First-principles data

YPd6Sb (P4/mmm, no. 123), -1.2% [001] uniaxial strain / GGA-PBEsol / DOS within ~0.2 eV of EF 0.368 states/eV per atom / E_strained − E_unstrained 0.990 meV atom⁻¹ / stress along the uniaxial loading direction (positive for tension) -1.513 GPa